Computed values

[r²SCAN+rVV10 with PBEsol's Born charges and ε∞] rutile TiO2 with 1 Ga for Ti and 1 V for Ti in 16 formula units, lowest arrangement found, stress-free, space group Cm, the ideal rutile cell's axes a ≤ b, single domain at 0 K and fixed strain (remark: this method missed its lab check; the cell is polar, so this may be a frozen ferroelectric's response; undoped rutile TiO2 comes out much too soft): mean static permittivity = 172, static permittivity along a = 162, static permittivity along b = 162, static permittivity along c = 191
[r²SCAN-D4/SMD//B3LYP-D4] splitting of the Si–Si bond of the Si model cluster Si(OH)3-Si(OH)3 on reaction with the OH⁻ anion under aqueous conditions, associative pathway, 3 additional explicit waters, etchant concentration 1 mol/L (remark: this method missed its lab check; B3LYP-D4 and ωB97M-V disagree, so the saddle may be misplaced): Gibbs energy barrier at 25 °C (largest rise from the reactants or any minimum reached first) = 64.6 kJ/mol, log10 of the Eyring rate per bond in s⁻¹ (25 °C, 1 mol/L of etchant) = 1.5
[DFT (LDA)] antipolar orthorhombic (Pbca) ZrO2 with Sr on 6.25% of the cation sites and W on 6.25% of the cation sites, stress-free, one quasi-random Zr28Sr2W2O64 cell (remark: not checked against measurements): calculated band gap (counting any defect levels) = 2.44 eV
[DFT-PBEsol] α-cristobalite SiO2(101) with 4.9 single silanols per nm², band of the C-C stretch of CH2 bonded to two C (mixed with the bend of CH bonded to two C and Ir; the 4th highest in wavenumber of 4 such; one mode per cell) at the reacting site after the step O-H* + Ir(EtCp)(cod) → O-Ir(cod)* + EtCpH (cod = 1,5-cyclooctadiene), 1.6 nm² cell (remark: another conformer than in r2SCAN+rVV10; the product may have lower forms): mean length of the stretching bonds = 1.520 Å
[DFT-HSE06] α-alumina (R-3c), Ga_Al–C_Al center, charge 0, spin 1/2, about C1 symmetry, nucleus: C with 3 O at 1.38 to 1.39 Å, part of the defect and with the most spin (remark: this charge is never the stable one): principal ¹³C hyperfine value (smallest in size) = 288 MHz, principal ¹³C hyperfine value (middle in size) = 288 MHz, principal ¹³C hyperfine value (largest in size) = 527 MHz, core-polarization part of the isotropic ¹³C hyperfine coupling = -87.8 MHz
[DFT-r2SCAN] amorphous oxide with a metal composition of In:Ga:Zn = 1:2:1, Ga atom (bonded to 4 O; 3.92 Å from the defect) at interstitial H (charge +1; as a hydroxyl; nearest metals Ga at 2.3 Å, Ga at 2.4 Å, In at 2.8 Å, Ga at 2.9 Å and In at 3.0 Å) (remark: not checked against measurements; a learned potential made the glass; includes a lasting rearrangement of the glass; without the cell's charged background, about 0.2 eV higher per unit of positive charge; with the core hole its sign may differ): initial-state Ga 1s binding-energy shift (relative to its element's mean in the defect-free film) = 0.11 eV, initial-state Ga 1s binding-energy shift (relative to the same atom without the defect) = -0.13 eV
[RPBE//rev-vdW-DF2] reaction Co(iPr-amd)2(g) + Si2H6(g) → CoSi2(s) + 2 CH3CH(CH3)NCCH2(g) + 2 CH3CN(g) + C2H4(g) + 6 H2(g), iPr-amd: N,N'-diisopropylacetamidinate (remark: this method missed its lab check, putting depositions too far uphill): electronic reaction energy = 3.15 eV, reaction free energy with each gas at 1 bar (200 °C) = -4.20 eV, reaction free energy with each gas at 1 bar (300 °C) = -5.49 eV, reaction free energy with each gas at 1 bar (400 °C) = -6.78 eV
[HSE06 on r²SCAN geometries] amorphous In-Zn mixed oxide with a molar In-to-Zn ratio of 2:1, H atom (neighbours Zn at 1.93 Å (which has 3 O), In at 1.97 Å (5 O), In at 2.04 Å (5 O); nearest O at 2.60 and 2.76 Å) at an O vacancy holding one H (charge +1; as H on metal; the missing O was bonded to 3 In and 1 Zn; nearest metals Zn at 2.0 Å, In at 2.1 Å, In at 2.2 Å, In at 2.8 Å and In at 3.5 Å) (remark: such values missed their lab check, which had only other elements; a learned potential made the glass): quadrupole coupling C_Q of ²H = -0.036 MHz, field-gradient asymmetry η = 0.83
[HSE06-D3(BJ)//r²SCAN+rVV10] GaF3(01-12) at its fivefold site, reaction GaH* + F* + SiH4(g) → GaH2* + SiH3F(g) at a top Ga atom (originally bonded to 5 F), 2.01 nm² cell (remark: not checked against measurements; a state may be metastable): reaction energy of the ligand's uptake = 0.21 eV
[HSE06-D3(BJ)//r²SCAN+rVV10] AlN(10-10), with one NH2 on each top Al and one H on each top N, reaction N-H* + N-Ta(NH2)4* → (N)2Ta(NH2)3* + NH3 (condensation; following N-H* + TaCl5 → N-TaCl4* + HCl and then N-TaCl4* + NH3 → N-TaCl3(NH2)* + HCl and then N-TaCl3(NH2)* + NH3 → N-TaCl2(NH2)2* + HCl and then N-TaCl2(NH2)2* + NH3 → N-TaCl(NH2)3* + HCl and then N-TaCl(NH2)3* + NH3 → N-Ta(NH2)4* + HCl; the grafted Ta is bonded to one N of the surface), 0.93 nm² cell (remark: not checked against measurements; a surface group had already gained or lost an atom, unlike in the equation; the starting fragment isn't quite the equation's): desorption energy of the gaseous product = 0.99 eV
[DFT-r2SCAN] gallium nitride (P6_3mc), Cu substituting for Ga at a mixed (a+c) threading dislocation, b = 1/3⟨11-23⟩, line direction [0001], slip plane (1-100), lowest-energy core found, one defect every 10.4 Å along the line: distance from Cu to its nearest atom (at the core, charge -1) = 1.89 Å, Löwdin charge of Cu (at the core, charge -1) = 1.11 e, Hirshfeld moment of Cu (at the core, charge -1) = 0.42 μB, distance of its best site from the core's centre (charge -1) = 4.6 Å, excess Voronoi volume of its best site in the clean core (charge -1) = 8.5 %
[DFT-r2SCAN] magnesium oxide (Fm-3m), cleavage along the (111) plane, cleavage between adjacent O and Mg planes spaced 1.21 Å apart: rigid separation energy (at a rigid opening of 1.4 Å) = 9.307 J/m², rigid separation energy (at a rigid opening of 1.9 Å) = 10.929 J/m², rigid separation energy (at a rigid opening of 2.6 Å) = 11.708 J/m², rigid separation energy (at a rigid opening of 3.6 Å) = 12.075 J/m²